Calculated properties

When a struck O lattice atom in SiO₂ (α-quartz phase, one run, 22.6 eV primary knock-on atom with 2 bonds to Si, 180 atoms, T = 0 K, initial velocity along [-0.02 0.02 0.01 -1] at 43° to one of its bond vectors, aimed 1.1 Å off the Si atom 1.2 Å ahead) is calculated with HSE06 on r²SCAN geometries (remark: not checked against measurements), the max. PE over trajectory frames (perfect lattice taken as zero) is 18.81 eV.